Simulation summary

Crystal; Symmetry; Functional; Remark; Energy of mixing from PdSe and PdTe in the P63/mmc structure [meV/atom]
ordered PdTe0.5Se0.5; P-6m2, no. 187; PBE; doubtful: it includes the strain energy of another functional's geometry; 16.39
Pd6Te5Se; R32, no. 155; r2SCAN; doubtful: it includes the strain energy of another functional's geometry; 6.746